Q: What does r²SCAN+rVV10 give for RbSnCl$_3$ (rubidium tin chloride) [#14]?
A: The total magnetic moment per atom is 0.00 Bohr magnetons per atom.

Q: What does r²SCAN+rVV10 give for TlIO$_3$ [#62]?
A: The total magnetic moment per atom is 0.00 Bohr magnetons per atom.

Task: estimate the PBE result for Sc$_5$Nb$_5$Si$_8$ (scandium niobium silicide) [#2].
Answer: total magnetic moment per atom 0.00 Bohr magnetons per atom

Task: estimate the r2SCAN result for NiPtAl$_3$ intermetallic [#156].
Answer: total magnetic moment per atom 0.00 Bohr magnetons per atom